DFT results

We ran DFT-r2SCAN on antiperovskite Mn3PtN (space group Pm-3m) (remark: not the ground state) and found that its net magnetic moment is 2.22 μB per atom.
We ran DFT-HSE06 on CeZrPd2Sb2 (space group C2/m) (uniaxial strain ∥ [11-20]: +3%, transverse dimensions constant) and found that its net magnetic moment is 0.02 μB per atom.
We ran rev-vdW-DF2+SOC on MnSnS4 (space group P2/m) and found that its net magnetic moment is 0.49 μB per atom.
We ran HISS on Na2MnSnI6 (space group R3) and found that its net magnetic moment is 0.50 μB per atom.
We ran PBEsol+SOC on Ir10CoNi (space group I4/mmm) and found that its net magnetic moment is 0.17 μB per atom.
We ran DFT-r2SCAN on CoAlRuCu (space group I4/mmm) and found that its net magnetic moment is 0.61 μB per atom.
When Fe4SbAs (space group Imma) is calculated with DFT-PBEsol, the net magnetic moment is 1.36 μB per atom.
When Mn5HgS2Te4 (space group P3m1) is calculated with DFT-HSE06 (remark: not the ground state), the net magnetic moment is 2.08 μB per atom.